| Crystal | Symmetry | System | Theory | Remark | Result |
|---|---|---|---|---|---|
| TaPd₁₁Sn₄ | P4/mmm | middle pair | PBEsol | - | interaction energy of the pair (negative for attraction) -0.038 eV |
| MgZn₅Se₂Te₄ | P3m1 | - | r2SCAN | - | lattice constant a 4.247 Å; lattice constant c 21.03 Å |
| palmierite-type Ba₃Nb₂O₈ | R3̄m | Hf-for-Ba substitution (4-fold site), 1 in 6 | LDA | doubtful: it includes the strain energy of another functional's geometry | substitution energy 4.0 eV |
| KNaLaNbO₅ | P4/nmm | Mo-for-Nb substitution, 1 in 4 | CAM-B3LYP | - | theoretical gap between filled and empty levels 5.677 eV; net spin moment of the cell 1 μB |